DFT results

Crystal	Case	Theory	Remark	²⁹Si isotropic hyperfine coupling constant [MHz]	Anisotropic ²⁹Si hyperfine constant b (A∥ = a + 2b) [MHz]
c-Si	Se on a lattice site, charge +1, spin 1/2, about Td symmetry, nucleus: Si with 4 Si at 2.36 Å, 5.83 Å from the atom with the most spin, mean of 12 alike	HSE	the isotropic part lacks core polarization	-13.0	-0.40